Simulation summary

formula	space group	system	method	remark	result	observed
AgAuNiSb	P3m1	-	HSE	-	cell volume per atom 18 Å³ per atom	-
ordered CoZnSn0.5Ge0.5	Amm2	-	GGA-PBEsol	-	theoretical band gap 0.0 eV	-
dimagnesium silicate (Mg2SiO4)	P-3m1	-	MGGAC	-	absorption edge at α = 10 μm⁻¹ 7.344 eV; spectral reflectance at 589 nm 5.397 %; 589 nm refractive index 1.605; k at 589 nm 0.000; 193 nm refractive index 1.813; k at 193 nm 0.009	Mg2SiO4 (forsterite): refractive index = 1.67 (at 589 nm, single value for birefringent crystal)
Sr3PbH2	Cmcm	-	HISS	-	theoretical lowest direct bandgap 0.627 eV; direction-averaged hole mass mh (harmonic mean) 0.438 m0; shear modulus (VRH average) 20.20 GPa; Hill-averaged Young's modulus 49.05 GPa; νH 0.214; polycrystalline longitudinal sound velocity 3.416 km/s	-
ordered Ta1.5Nb0.5O5	Cm	under biaxial strain of -0.8% in the (001) plane	GGA-PBEsol	doubtful	direction-averaged hole mass mh (harmonic mean) 2.120 m0	-
ZnAlNO	Pmc2_1	-	LAK	doubtful: it includes the strain energy of another functional's geometry	E_f -1.8 eV atom⁻¹	-
TaMoCo5Rh	P4/mmm	-	r2SCAN+rVV10	doubtful: a missing or small moment may come from starting with too little spin, or none	E_f 0.0 eV atom⁻¹	-
YRh2B2C	I4/mmm	at 20 GPa	optB88-vdW	without LO-TO splitting	top zone-centre optical mode 1411 cm⁻¹	-